First-principles data

[N12] Sc4Co3Cu in #123: net magnetic moment μ = 0.02 Bohr magnetons per atom
[HISS] USiO4 in I41/a: net magnetic moment μ = 0.33 Bohr magnetons per atom
[r²SCAN] Rh2Co3Ru in P-1: net magnetic moment μ = 1.28 Bohr magnetons per atom
[BEEF-vdW] Cr2Ta2C3 in C2/m, (001) surface, 9.7 Å film: net magnetic moment μ = 0.16 Bohr magnetons per atom
[vdW-DF2] Fe2ZnAl(100) slab in #119, 7.2 Å thick: net magnetic moment μ = 1.15 Bohr magnetons per atom
[r2SCAN+SOC] ErMn2Si2 in #139: net magnetic moment μ = 1.41 Bohr magnetons per atom
[AM05] SrCrMn2F8 in Cmmm, (100) surface, 10.5 Å film (remark: not the ground state): net magnetic moment μ = 1.17 Bohr magnetons per atom
[MS0] HfFeIrGa(110) slab in #216, 8.7 Å thick: net magnetic moment μ = 0.36 Bohr magnetons per atom
[HISS] TiIr2RhAl4(11-20) slab in #166, 4.3 Å thick (remark: not the ground state): net magnetic moment μ = 0.13 Bohr magnetons per atom
[HSE] Ni4Pd3Al in #69: net magnetic moment μ = 0.41 Bohr magnetons per atom
[rVV10] UCoGe(010) slab in #62, 4.3 Å thick: net magnetic moment μ = 0.22 Bohr magnetons per atom
[r2SCAN+rVV10] MnSnS4 in P2/m, sheet, 2 layers: net magnetic moment μ = 0.50 Bohr magnetons per atom